Simulation summary

formula, symmetry, case, functional, remark, result
monoclinic Ga₂Se₃S₂, No. 8, -, DFT-PBEsol, doubtful, average electron effective mass 0.24 m_e
CHN, I4mm, at 4 GPa, HSE06+D3, -, calculated energy band gap 7.7 eV
trigonal Cs₂La₂SSe₃, No. 156, -, DFT-r2SCAN, -, directionally averaged hole effective mass (harmonic mean) 0.930 m_e; Voigt–Reuss–Hill shear modulus 19.27 GPa; Hill Young's modulus E_H 48.74 GPa; elastic tensor component C11 61.91 GPa; elastic tensor component C12 22.88 GPa
Ca2Zn4S5Te, P3, -, PET-OMAD-S (machine-learned potential), -, Voigt–Reuss–Hill shear modulus 13.89 GPa; Hill Young's modulus E_H 38.35 GPa; elastic tensor component C11 75.62 GPa; elastic tensor component C12 46.90 GPa; elastic tensor component C13 39.59 GPa; elastic tensor component C33 76.54 GPa
rhombohedral SnBiSe₃, No. 148, -, rev-vdW-DF2, -, E_form -0.3 eV atom⁻¹
orthorhombic Ta₃Nb₃W₄Mo₄, No. 65, -, SOGGA, -, "near-Fermi-level density of states (DOS, window half-width ≈ 0.4 eV) 0.638 states/eV per atom"
tetragonal MoCu₂Al, No. 123, -, DFT-HSE06, -, elastic Debye temperature θ_D 464.7 K
tetragonal Pt₄Cd₃Al, No. 139, with the lattice vectors of Pt₄Zn₃Al, DFT-HSE06, -, bulk elastic modulus 322 GPa